Calculated properties

The reaction O-H* + MoOCl4 → O-MoOCl3* + HCl at a full inhibitor layer of acetic acid (bound by AcOH + OH* → C2H3O2* + H2O; 3.4 per nm²) on amorphous SiO2 with 4.1 OH/nm² (1.45 nm² of surface per supercell) was studied in rev-vdW-DF2//r²SCAN+rVV10 (remark: not checked against measurements; an unconfirmed saddle; one patch of a glass that a learned potential made; the slab has a lower form), where its ETS − E(separated reactants) equals 1.59 eV, its transition-state energy relative to the adsorbed state equals 2.45 eV and its inhibitor-induced shift in transition-state energy (inhibited minus uninhibited surface, each at its best site) equals 1.88 eV.